TiTa2W3 (space group P2/m) by PET-OMAD-S (machine-learned potential) (remark: without LO-TO splitting) => highest phonon wavenumber at q = 0 (without LO–TO splitting) 234 cm⁻¹
Co2Pt3Ni (space group C2/m, No. 12) by SevenNet-0 (machine-learned potential) (remark: without LO-TO splitting) => highest phonon wavenumber at q = 0 (without LO–TO splitting) 205 cm⁻¹
BiSb3Se6 (space group Cm, No. 8) by MACE-MPA-0+D3(BJ) (machine-learned potential) (remark: without LO-TO splitting) => highest phonon wavenumber at q = 0 (without LO–TO splitting) 204 cm⁻¹
InGaSe2 (space group P6_3mc, No. 186) by PET-MAD-S 1.6+D3(BJ) (machine-learned potential) (remark: without LO-TO splitting) => highest phonon wavenumber at q = 0 (without LO–TO splitting) 267 cm⁻¹
GeSi2C2Sn (space group Cm) by PET-OMat-S (machine-learned potential) (remark: without LO-TO splitting) => highest phonon wavenumber at q = 0 (without LO–TO splitting) 754 cm⁻¹
Ge5STe4 (space group Cm, No. 8) by PET-MAD-S 1.6 (machine-learned potential) (remark: without LO-TO splitting) => highest phonon wavenumber at q = 0 (without LO–TO splitting) 252 cm⁻¹
BaAu2PbO4 (space group C2/m, No. 12) by MACE-MPA-0 (machine-learned potential) (remark: without LO-TO splitting) => highest phonon wavenumber at q = 0 (without LO–TO splitting) 478 cm⁻¹
InGaS3 (space group R32) by PET-MAD-S 1.6 (machine-learned potential) (remark: without LO-TO splitting) => highest phonon wavenumber at q = 0 (without LO–TO splitting) 361 cm⁻¹
PdSeS (space group P2_1/c, No. 14) by PET-OMAD-S (machine-learned potential) (remark: without LO-TO splitting) => highest phonon wavenumber at q = 0 (without LO–TO splitting) 435 cm⁻¹
In2Ga3PAs4 (space group R3m, No. 160) by PET-OMAD-S (machine-learned potential) (remark: without LO-TO splitting) => highest phonon wavenumber at q = 0 (without LO–TO splitting) 348 cm⁻¹
Sn3S2Se4 (space group R3, No. 146) by PET-OMat-S+D3(BJ) (machine-learned potential) (remark: without LO-TO splitting) => highest phonon wavenumber at q = 0 (without LO–TO splitting) 294 cm⁻¹
CoAgAs4 (space group R-3m, No. 166) by MACE-MPA-0 (machine-learned potential) (remark: without LO-TO splitting) => highest phonon wavenumber at q = 0 (without LO–TO splitting) 177 cm⁻¹
InGaSe3 (space group R3m, No. 160) by PET-OMat-S+D3(BJ) (machine-learned potential) (remark: without LO-TO splitting) => highest phonon wavenumber at q = 0 (without LO–TO splitting) 281 cm⁻¹
HfWO4 (space group P-1, No. 2) by DFT-PBE (remark: without LO-TO splitting) => highest phonon wavenumber at q = 0 (without LO–TO splitting) 707 cm⁻¹
ZnSnAsSb (space group R3m, No. 160) by PET-MAD-S 1.6 (machine-learned potential) (remark: without LO-TO splitting) => highest phonon wavenumber at q = 0 (without LO–TO splitting) 227 cm⁻¹
IrCS4 (space group P2_1/c, No. 14) by SevenNet-l3i5 (machine-learned potential) (remark: without LO-TO splitting) => highest phonon wavenumber at q = 0 (without LO–TO splitting) 1381 cm⁻¹
CoCu (space group P2/m, No. 10) by PET-OMat-S (machine-learned potential) (remark: without LO-TO splitting) => highest phonon wavenumber at q = 0 (without LO–TO splitting) 266 cm⁻¹
NbOBrI (space group C2, No. 5) by MACE-MPA-0+D3(BJ) (machine-learned potential) (remark: without LO-TO splitting) => highest phonon wavenumber at q = 0 (without LO–TO splitting) 484 cm⁻¹
CoNiCu (space group C2/m, No. 12) by EAM (force field) (remark: without LO-TO splitting) => highest phonon wavenumber at q = 0 (without LO–TO splitting) 308 cm⁻¹
ZrPtS2Se2 (space group Pm) by PET-MAD-S 1.6+D3(BJ) (machine-learned potential) (remark: without LO-TO splitting) => highest phonon wavenumber at q = 0 (without LO–TO splitting) 351 cm⁻¹
CrNb2CN2 (space group Imm2, No. 44) by SevenNet-0 (machine-learned potential) (remark: without LO-TO splitting) => highest phonon wavenumber at q = 0 (without LO–TO splitting) 562 cm⁻¹
YScIn2N4 (space group C2/m, No. 12) by DFT-PBE (remark: without LO-TO splitting) => highest phonon wavenumber at q = 0 (without LO–TO splitting) 560 cm⁻¹
ScTaMnCo (space group P4mm, No. 99) by DFT (r2SCAN) (remark: without LO-TO splitting) => highest phonon wavenumber at q = 0 (without LO–TO splitting) 293 cm⁻¹
Ti3NbCN3 (space group R3m) by MACE-MPA-0 (machine-learned potential) (remark: without LO-TO splitting) => highest phonon wavenumber at q = 0 (without LO–TO splitting) 619 cm⁻¹
CoNiB (space group Fmmm, No. 69) by DFT-PBEsol (remark: without LO-TO splitting) => highest phonon wavenumber at q = 0 (without LO–TO splitting) 529 cm⁻¹
CoAl7 (space group P2/m, No. 10) by MEAM (force field) (remark: without LO-TO splitting) => highest phonon wavenumber at q = 0 (without LO–TO splitting) 382 cm⁻¹
RuFe2Ni (space group P4/mmm, No. 123) by MACE-MPA-0 (machine-learned potential) (remark: without LO-TO splitting) => highest phonon wavenumber at q = 0 (without LO–TO splitting) 208 cm⁻¹
In2Al3As5 (space group R3m, No. 160) by DFT-PBEsol (remark: without LO-TO splitting) => highest phonon wavenumber at q = 0 (without LO–TO splitting) 370 cm⁻¹
Ga2AlP2As (space group P3m1, No. 156) by PET-MAD-S 1.6 (machine-learned potential) (remark: without LO-TO splitting) => highest phonon wavenumber at q = 0 (without LO–TO splitting) 419 cm⁻¹
TiCu (space group P-6m2, No. 187) by EAM (force field) (remark: doubtful: it relaxed to a cell whose proportions differ from the given one's by over 8%; without LO-TO splitting) => highest phonon wavenumber at q = 0 (without LO–TO splitting) 282 cm⁻¹
Sn2GeSi (space group R3m) by DFT-PBEsol (remark: without LO-TO splitting) => highest phonon wavenumber at q = 0 (without LO–TO splitting) 326 cm⁻¹
Li4CdP2 (space group R-3m) by PET-MAD-S 1.6 (machine-learned potential) (remark: without LO-TO splitting) => highest phonon wavenumber at q = 0 (without LO–TO splitting) 415 cm⁻¹